First-principles data

cobalt disilicide (CoSi2) [Fm-3m], Si-site Sn; r2SCAN (remark: not checked against measurements); formation energy relative to the most stable Sn site in the extreme Co-rich limit, where a native defect has zero formation energy: 0.00 eV; formation energy relative to the most stable Sn site in the extreme Si-rich limit, where a native defect has zero formation energy: 0.00 eV; E_f − E_f,min for Sn sites at mid-range chemical potentials: 0.00 eV
ruthenium aluminide (RuAl) [Pm-3m], Ru-site Sn; PBEsol (remark: not checked against measurements; may not be converged with the cell's size); formation energy relative to the most stable Sn site in the extreme Ru-rich limit, where a native defect has zero formation energy: 2.05 eV; formation energy relative to the most stable Sn site in the extreme Al-rich limit, where a native defect has zero formation energy: 0.00 eV; E_f − E_f,min for Sn sites at mid-range chemical potentials: 0.92 eV
copper dialuminide (CuAl2) [I4/mcm], Al-site Sn; PBEsol (remark: not checked against measurements); formation energy relative to the most stable Sn site in the extreme Cu-rich limit, where a native defect has zero formation energy: 0.00 eV; formation energy relative to the most stable Sn site in the extreme Al-rich limit, where a native defect has zero formation energy: 0.00 eV; E_f − E_f,min for Sn sites at mid-range chemical potentials: 0.00 eV